{"compound": "YbIn2Sb2", "space_group": "P-3m1", "method": "DFT-HSE06", "ΔEf [eV/atom]": -0.31}
{"compound": "cobalt disilicide (CoSi₂)", "space_group": "Cmce", "method": "DFT-PBEsol", "ΔEf [eV/atom]": -0.56, "experimental value": "CoSi2 (Fm-3m): formation enthalpy = -24.6 kcal/mol (298 K)"}
{"compound": "In₂PbCl₆", "space_group": "R3", "method": "DFT (LDA)", "remark": "doubtful: it includes the strain energy of another functional's geometry", "ΔEf [eV/atom]": -1.20}
{"compound": "MgHfPd₂", "space_group": "Fm3̄m", "method": "DFT-PBEsol", "ΔEf [eV/atom]": -0.70}
{"compound": "RbNaO", "space_group": "F4̄3m", "method": "DFT-PBEsol", "ΔEf [eV/atom]": -0.98}
{"compound": "CsK₂CeCl₆", "space_group": "R3", "method": "DFT-r2SCAN", "ΔEf [eV/atom]": -2.43}
{"compound": "Ca₂SrTi₂O₇", "space_group": "I4/mmm", "method": "DFT-PBEsol", "remark": "doubtful: two programs disagree under PBEsol", "ΔEf [eV/atom]": -3.20}
{"compound": "Nb₄Te₅S₃", "space_group": "Cm", "method": "rVV10", "ΔEf [eV/atom]": -0.65}
{"compound": "RbKPb₂Sb₂", "space_group": "P4mm", "method": "vdW-DF2", "ΔEf [eV/atom]": -0.35}
{"compound": "TlInPBi", "space_group": "Cc", "method": "DFT (LDA)", "ΔEf [eV/atom]": 0.08}
{"compound": "Cs₂HfBr₂I₄", "space_group": "C2/m", "method": "LAK", "remark": "doubtful: it includes the strain energy of another functional's geometry", "ΔEf [eV/atom]": -1.77}
{"compound": "Ag₅InF₈", "space_group": "I4̄", "method": "DFT-r2SCAN", "ΔEf [eV/atom]": -1.63}